Calculated properties

Compound; Symmetry; Case; Method; Result
Pd₆FeTm(101) surface; P4/mmm, #123; -; r2SCAN; surface formation energy 1.74 J m-2
FePTe; P21/c; -; r2SCAN; "elastic shear modulus 113 GPa; Young's modulus (Y) 262 GPa"
Lu₂TeO₆; Aea2, #41; spin polarization neglected; r2SCAN; average volume per atom 12.6 Å^3/atom
Ir₂O₃F; P1̄, #2; -; r2SCAN; calculated band-gap energy 0.00 eV